Calculated properties

α-cristobalite SiO2(101) slab with single (Q3) silanols at a coverage of 4.9 nm⁻², surface O atom (bonded to Si, and to Fe of the adsorbate; accepting an H bond from O; 0.5 Å below the adsorbate-free surface's top heavy atom) beside the adsorbed product of the step O-Fe(C5H5)* + O3 → O-Fe(C5H5O3)* (earlier: FeCp2 binds at O-H and loses Cp as CpH), coverage 0.61 × 10¹⁴ cm⁻² by r²SCAN on r²SCAN+rVV10 geometries (remark: the product may have lower forms) => Bader charge on O in the ground state -1.48 e
NO adsorbed on Al/Cu-terminated η2-CuAl(001) (axes b < c < a) by rev-vdW-DF2 (remark: this method missed its lab check on binding energies) => ΔG of adsorption at 200 °C and a pressure of 10 Pa, harmonic adsorbate model -1.40 eV, ΔG of adsorption at 300 °C and a pressure of 10 Pa, harmonic adsorbate model -1.14 eV, ΔG of adsorption at 400 °C and a pressure of 10 Pa, harmonic adsorbate model -0.89 eV